[r2SCAN+rVV10] α-cristobalite SiO2(101) with 4.9 OCH3 per nm², reaction aniline → NHPh* + H* (by N-H scission, opening one of the surface's Si-O bonds), 1.63 nm² cell: interatomic distance across the newly formed H–O bond in the relaxed product = 0.98 Å, interatomic distance across the newly formed N–Si bond in the relaxed product = 1.73 Å